DFT results

Compound & Symmetry & Functional & Remark & E$_{mix}$ (ref. SnTe and SnSe, both Fm$\bar{3}$m) [meV atom⁻¹] \\
\hline
Sn4Te3Se & Pm-3m & HSE03 & doubtful: it includes the strain energy of another functional's geometry & 16.29 \\